Formula  Symmetry  System  Theory  Remark  Result
Cd3ZnSe4  P21  -  PET-OMAD-S+D3(BJ) (machine-learned potential)  -  enthalpy of formation -0.5 eV/atom
CdCO  I2₁2₁2₁  -  PBEsol  doubtful  b 6.433 Å
WMoO₆  Pmma  -  PBE  -  volume per atom 14 Å³ per atom
AuZn₂Ga₂  Ccc2  -1% equibiaxial strain in (010)  PBE+D3  doubtful: the k-mesh, or the interpolation on it, may be too coarse  average DOS within approximately ±0.2 eV of the Fermi level 0.299 states/eV per atom
CuIn₂O₄  Fd3̄m  -  rVV10  -  average DOS within approximately ±0.4 eV of the Fermi level 0.533 states/eV per atom; spin polarisation near the Fermi level -69.90 %; highest spin moment of any atom 0.593 μ_B
Cd₃Zn₅  Pmm2  at a pressure of 3 GPa  LDA  doubtful: it relaxed to a cell whose proportions differ from the given one's by over 8%  computed bandgap energy 0.0 eV
CuMnO₂  P1̄  at a pressure of 4.5 GPa  r2SCAN+rVV10  -  magnetic moment 0.0 μB/atom
MnFe2Co2  Fmmm  +1.5% biaxial strain in the (001) plane  PBEsol  -  distance from Fe to its farthest first-shell neighbor 2.456 Å; strain along the (001) plane normal -1.079 %
InGa₂As₃  I4̄m2  -1.2% equibiaxial strain in (001)  PBEsol  -  lowest Γ-point phonon frequency excluding acoustic modes (imaginary reported as negative) 53.39 cm-1
EuMg2Bi2  P-3m1  -  PBEsol  doubtful  average DOS within approximately ±0.2 eV of the Fermi level 0.348 states/eV per atom; spin polarisation near the Fermi level 88.77 %
LuYAl₂O₆  I4̄2m  -  PBE  -  computed bandgap energy 3.8 eV
LiCH₃S₃  Pna2₁  -  PBE+D3(BJ)  doubtful  conduction-band effective mass 6.59 m_0
InGa3Al2N6  P3m1  -  GLLB-SC  -  computed bandgap energy 2.0 eV
Ti2CN  R-3m  on the lattice of Zr2CN  PBEsol  -  average DOS within approximately ±0.2 eV of the Fermi level 0.450 states/eV per atom; ⟨vF⟩ 4.673 10⁵ m/s
Ta₃W₂Ru₅  P2/m  at a pressure of 8 GPa  PBE  -  distance from W to its farthest first-shell neighbor 2.970 Å; relative change in volume ΔV/V0 -2.782 %
SiGe₅N₈  Pm  -1.5% equibiaxial strain in (001)  PBEsol+D3(BJ)  -  conduction-band effective mass 0.30 m_0